Crystal, Symmetry, Theory, Shortest Cu–Se distance [Å], Shortest Ag–Se distance [Å]
Ag₃CuSe₂, Ibam, r2SCAN, 2.35, 2.55